the Pt(111)/w-Al0.67Sc0.33N(0001)/Pt(111) capacitor in short circuit (8 cation planes thick, ordered alloy with zigzag chains of the rarer cation, fcc Pt strained to fit the film, abrupt single-domain model, with 1/3 N removed for each outermost cation at its top interface, polarized away from the top interface) was studied in spin-polarized r²SCAN+rVV10 on geometries relaxed without spin (remark: the same calculation in HSE06 missed its lab check), where its electron barrier height for polarization directed away from the interface equals 1.63 eV, its n-type Schottky barrier with polarisation pointing towards the interface equals 2.22 eV, its depth of the valence-band maximum below the electrode Fermi level (P away from the interface) equals 1.73 eV and its Schottky barrier for holes Φ_Bp (P toward the contact) equals 1.14 eV.
The point defect H_i in zinc-blende Si0.5Ge0.5 (an ordered alloy, charge 0, spin 1/2, about C3v symmetry, nucleus: Si with 4 Ge at 2.40 to 2.41 Å and 1 H at 2.54 Å, 5.92 Å from the atom with the most spin, mean of 3 alike) was studied in r²SCAN on HSE06 geometries (remark: this charge is never the stable one; probably depends on the cell's size; sensitive to the k-mesh), where its net unpaired spin inside the atomic Voronoi polyhedron equals 0.015 electrons.
Within rev-vdW-DF2, AlH(CH3)2F(ads) → Al(CH3)2F(ads) + H(ads) on RuAl(100) (Al termination, F precoverage 13.0 nm⁻²) (lateral cell area: 1.07 nm²) (remark: this method missed its lab check on clean surfaces' barriers; the layer rearranges into a higher form than its reference, and a lower one may exist; an adsorbed state may be short-lived; the surface itself rearranges; no saddle, and the path may rise further) is found to have an E_max(proposed path) − E(separately adsorbed products) of 0.32 eV.
The reaction HfCp(NMe2)3 → C11H22HfN3* + H* (by C-H scission; HfCp(NMe2)3 = (cyclopentadienyl)tris(dimethylamido)hafnium) at a full inhibitor layer of (dimethylamino)trimethylsilane (bound by SiMe3(NMe2) → SiC5H14N* + ½ H2; 2.0 per nm²) on bare W(110) (1.48 nm² cell) was studied in r²SCAN+rVV10 (remark: the inhibitors move aside, over an unknown barrier), where its Bader charge on the reacting W atom in the transition state equals 0.24 e, its Bader charge on the reacting C atom in the transition state equals -0.40 e and its Bader charge on the reacting H atom in the transition state equals -0.10 e.
Hf(NMe2)4 adsorbed on bare MgO(100) (coverage 0.71 per nm², intact) was studied in ωB97M-V//r²SCAN+rVV10 (remark: not checked against measurements), where its electronic adsorption energy ΔE_ads, exothermic negative equals -2.02 eV.
Ag on Si's site next to interstitial H in diamond cubic Si (space group Fd-3m) (net spin 1 μB at charge -1 and 0 μB at charge -2) was studied in HISS (remark: this level is far from its measurements), where its ΔQ in the one-dimensional configuration coordinate diagram (-1/-2) equals 1.72 amu^½ Å and its maximum displacement of any atom between the q = -1 and q = -2 geometries equals 0.13 Å.
Within r²SCAN ΔSCF on r²SCAN+rVV10 geometries, a Cl atom (bonded to Ge of the surface) of reacted BCl3 (split into BCl2 (on Ge) and Cl (on Ge)) on bare Ge(100), with buckled dimers (p(2×2)) (coverage 0.78 per nm²) (remark: its lab check passed, but had no case like this; other products may be lower) is found to have a Cl 2p3/2 core-level binding energy (CLBE, from the surface's pre-adsorption vacuum level, aligned to one measured peak) of 203.08 eV.
the gas-phase reaction AlH2(OMe) → AlH3 + HCHO was studied in transition-state theory on CCSD(T)//PBE0-D3(BJ) (remark: not checked against measurements; the saddle lies below the separated products), where its log10[k∞(200 °C)/s⁻¹] equals -7.7, its log10[k∞(300 °C)/s⁻¹] equals -4.0 and its log10[k∞(400 °C)/s⁻¹] equals -1.4.
Within rev-vdW-DF2, CH3NCH2 adsorbed on Al-terminated Al3Ti(110) (remark: this method missed its lab check) is found to have an adsorbate binding energy (negative = attractive) of -1.36 eV and an E_f [CH4(g)/NH3(g)/H2(g) reference] of 1.74 eV.
Within r²SCAN ΔSCF on HSE06 geometries, a Si atom (bonded to 1 H at 1.49 Å, 1 O at 1.63 Å and 2 Si at 2.29 to 2.32 Å; bonded to the added H; 2.3 Å into the Si from the interface) at an O vacancy with added H (charge 0; spin moment 1 μB; 1.1 Å into the Si from the interface) in a stack of SiO2 on Si(001) (model 2) (remark: atoms' shifts narrowly missed their lab check; one small model of the interface; the mean of any spin-split line; the passivant doesn't stay bonded at the defect; the frozen core made Si's shifts 12% too large in test molecules) is found to have a defect-induced shift in the Si 2p binding energy of the same atom of -0.29 eV.
Within DD-r²SCAN, the point defect C_Al in AlN (lowest-energy configuration for each charge state) (remark: not checked against measurements) is found to have a relaxation volume for q = -1, E_F at the VBM of -5.1 Å3, a charge-state -1 relaxation volume, Fermi level pinned to the conduction band edge of -12.2 Å3, a rate of change of the formation energy with equibiaxial tensile strain in (001), charge -1, Fermi level at the top of the valence band of -20 meV/%, a strain sensitivity of the defect formation energy under [100] uniaxial tensile stress, signed minimum over orientations (q = -1, Fermi level at VBM) of -56 meV/% and a max. dE_f/dε over orientations (uniaxial stress ∥ [100], tensile ε > 0, q = -1, E_F = E_VBM) of 90 meV/%.
Ni2Ge (space group Pnma) (r²SCAN meta-GGA geometry, axes labelled c, a, b from longest to shortest) was studied in DFT (PBEsol), where its specific Sharvin conductance, (111) plane equals 0.633 ×10¹⁵ S/m².